First-principles data

| crystal | symmetry | case | theory | remark | result |
|---|---|---|---|---|---|
| α-cristobalite SiO2(101) surface with 2.4 OSi(CH3)3 and 2.4 OH groups per nm² | - | N atom (in a molecule with no bond to the surface; bonded to H and 2 C) of intact adsorbed imidazole, θ = 0.61 nm⁻² | r2SCAN ΔSCF on r2SCAN+rVV10 geometries | its lab check passed, but had no case like this; one of several forms of this termination | core-level N 1s binding energy (from the vacuum level of the adsorbate-free surface, calibrated to one measured line) 406.00 eV |
| B substituting for Si at the metastable form of the coincidence interface of C54 TiSi2(001) with N-terminated TiN(111) | - | substituting on the most compressed Si site, one solute atom per 1.38 nm², matched at 7:19 surface cells, rotated by 4.2°, TiN strained by -3.1% and -3.6%, with a the shortest axis and c the longest | DFT-r2SCAN | not checked against measurements; an idealized interface, with no sites tried inside the TiN; the clean interface may be only metastable; the solute relaxes over 1 Å off that site | segregation energy from a substitutional site in bulk TiSi2 (negative if bound) -0.88 eV |
| oxygen vacancy (V_O) close to the interface of ZnO(11-20) with amorphous Al2O3 | - | in a-Al2O3, 3.5 Å from interface 2, site bonded to 3 Al, E_F at the ZnO VBM, referenced to molecular O2 | DFT-r2SCAN | one site in one model; a nearby site is lower; a lower state of another sort isn't counted; not converged with the cell's size; a lower structure may be missing; not checked against measurements | formation energy (charge +2) 2.50 eV |
| the reaction CH3OH* → CH3O* + H* on Ir(211) precovered with 1.6 (MeCp) per nm² | - | 1.82 nm² cell | optB88-vdW//rev-vdW-DF2 | the same calculation in rev-vdW-DF2 missed its lab check on clean surfaces' barriers; the clean surface's cell may differ in width | energy of the transition state less that on the clean surface, both relative to the gas -0.01 eV |
| amorphous In-Ga-Zn-O (In:Ga:Zn = 1:1:4) | - | O atom (bonded to 4 Zn; 2.82 Å from the defect) at an O vacancy with one H 2.9 Å away (charge -1; as H on metal; the missing O was bonded to 4 Zn; the metals nearest to the vacant site are Zn at 1.1 Å, Zn at 1.6 Å, Zn at 2.2 Å, Zn at 3.2 Å and Zn at 3.3 Å) | DFT-r2SCAN | such values missed their lab check; a learned potential made the glass; metals trap two of the electrons, and in HSE06 such forms are almost never as stable as charge +1; includes a lasting rearrangement of the glass; the sign means little, as η is near 1 | quadrupole coupling C_Q of ¹⁷O 0.83 MHz; field-gradient asymmetry η 0.95 |
| wurtzite aluminum nitride | P63mc | calcium-oxygen pair (Ca_Al–O_N), ground-state structure at each charge state q | DD-r2SCAN | not checked against measurements | transition level above valence band (+1/0) 1.06 eV; pressure coefficient of the transition level's height above the valence band (+1/0) -1 meV/GPa; pressure coefficient of the transition level's depth below the conduction band (+1/0) 44 meV/GPa |
| gas-phase dissociation Hf(NiPr2)(OMe)3⁺ → Hf(NiPr2)(OMe)2 + OCH3⁺ (rearranged) | - | - | ωB97M-V//ωB97X-D3(BJ) | not checked against measurements | dissociation energy at 0 K 5.44 eV |
| β-Si3N4(0001) with 6.0 F and 6.0 NH per nm² | - | one impact of a neutral 50 eV Ar atom, incident along the normal, aimed at a point 0.1 Å from the highest Si atom, on a line that passes 0.93 Å from F 1.1 Å above the top and 0.10 Å from Si 0.1 Å below the top, slab at 0 K, at the moment of the greatest force on the projectile | r2SCAN molecular dynamics | one trajectory, not a mean | force on the projectile 42.9 eV/Å; distance from the projectile to the nearest Si atom 1.53 Å; depth of the projectile (below the host's highest atom, negative above it) -1.13 Å; kinetic energy of the projectile 11.52 eV |
| a-As2Se3 | - | one H2O molecule | PBE0-D3(BJ) on r2SCAN+rVV10 geometries | not checked against measurements; a learned potential made the glass | solution energy at the lowest site (from the free gas, negative if bound, median over 5 cells) -0.56 eV |
| encounter complex in the gas-phase protolytic reaction of MoCl3F2 with HF yielding MoCl2F3 and HCl | - | S = 1/2 | PBE0-D3(BJ)//ωB97X-D3(BJ) | not checked against measurements | enthalpy at 298 K relative to the separated reactants -31.3 kJ/mol |
| gas-phase dissociation VCl3(OSiMe3) → VCl3 + OSiMe3 | - | - | ωB97M-V//ωB97X-D3(BJ) | not checked against measurements | bond dissociation energy at 0 K 3.85 eV |
| cubic indium oxide | - | oxygen-oxygen pair (O_i–O_i), charge -2, C1 symmetry, atom: the defect's O nearest to In, with 4 In and 6 O as neighbours | DFT-r2SCAN | - | single-atom (Einstein) wavenumber (stiffest axis, with all other atoms held) 549 cm-1; single-atom (Einstein) wavenumber (middle axis, with all other atoms held) 535 cm-1; single-atom (Einstein) wavenumber (softest axis, with all other atoms held) 446 cm-1 |
| zinc-blende ZnS(110) with 1 ML of H2S (one per surface Zn), one-third dissociated into SH and H | - | band of the rock of SH2 bonded to Zn (mixed with the wag of SH2 bonded to Zn; the higher in wavenumber of 2 such; one mode per cell) at the reacting site before the step S-H* + HfCl4 → S-HfCl3* + HCl, cell covering 1.2 square nanometres | rev-vdW-DF2 | - | harmonic wavenumber 658 cm-1 |
| Co(0001) (clean surface) | - | Cl atom (bonded to Mo) of intact adsorbed MoOCl4, θ = 1.19 nm⁻² | r2SCAN ΔSCF on r2SCAN+rVV10 geometries | not checked against measurements; at best metastable, as a reacted form is lower | initial-state part of the Cl 2p3/2 shift (relative to Cl bonded to Mo in gaseous MoOCl4, after adding the adsorbate-free surface's work function) -1.06 eV |
| SiO2 on Si0.5Ge0.5(001) with the in-plane lattice parameter of the Si0.5Ge0.5 fixed to that of Si | - | Si dangling bond (backed by two Si and one Ge, a centre of the Pb family) near the interface, 0.9 Å into the Si0.5Ge0.5 from interface 1, total charge 0, reaction: Si-H → bare Si + H on a nearby anion | r2SCAN + transition-state theory with a kT/h prefactor | one path at one site in one model; the same calculation in HSE06 missed its lab check | log10 of the zero-point-corrected forward rate per second (at 125 °C) -12.1; log10 of the zero-point-corrected forward rate per second (at 400 °C) -1.7 |
| wurtzite ZnO | P63mc | Ag on Zn's site next to Li on Zn's site, charge 0, spin 1, about Cs symmetry, nucleus: Li with 4 O at 1.94 to 2.05 Å, part of the defect, 3.36 Å from the atom with the most spin | DFT-HSE06 | - | isotropic ⁷Li hyperfine coupling a -0.65 MHz; axial ⁷Li hyperfine coupling b (A∥ = a + 2b) 0.93 MHz; quadrupole coupling eQVzz/h of ⁷Li -0.11 MHz; net spin on the atom (in its Voronoi cell) -0.001 electrons |